Crystal; System; Method; Distance between the central Si and the leaving N [Å]; Magnitude of the imaginary frequency ν‡ [1/cm]; r(Si–F, forming) [Å]; Forming bond–leaving group bond angle [deg]
first transition state in the aqueous cleavage of the Si-N bond of Si(OH)2-NH in the ring Si(OH)2NH(SiH2NH) (a cluster model of silicon nitride) by F⁻; "3 further explicit waters, etchant at 1 mol/L, associative path; at this point: Si-F forms"; B3LYP-D4/C-PCM; 1.748; 114; 2.357; 170